First-principles data

| Crystal | Space group | Case | Theory | Remark | Heat of solution of bulk germanium at the Nb-rich limit [eV] | Heat of solution of bulk germanium at the Al-rich limit [eV] |
|---|---|---|---|---|---|---|
| tetragonal NbAl<sub>3</sub> | #139 | substitutional Ge impurity at the Al site (Ge<sub>Al</sub>), lowest-energy inequivalent site, rich limits bounded by the elemental phases or spontaneous vacancy formation, competing compounds not considered | r2SCAN meta-GGA | not checked against measurements | -0.14 | 0.50 |